## Pd3Rh (Pm-3m, no. 221)
r2SCAN results
remark: doubtful: it includes the strain energy of another functional's geometry
ΔH_mix from the Fm-3m end members Pd and Rh: 81.81 meV/atom